Task: estimate the r2SCAN+U result for a (010) slab of Fe7O16Si4Zn [Pc] (on: cation).
Answer: adsorption energy of O on a metal or metalloid ion 1.14 eV

Task: estimate the r2SCAN+U result for a (001) slab of LiMg14Ni4O20Tc [P2_1/m] (on: cation).
Answer: adsorption energy of O on a metal or metalloid ion -0.08 eV

Q: What does r2SCAN+U give for the (100) surface of Cu2Ti5O11 [P-1] (on: cation)?
A: The adsorption energy of O on a metal or metalloid ion is 1.21 eV.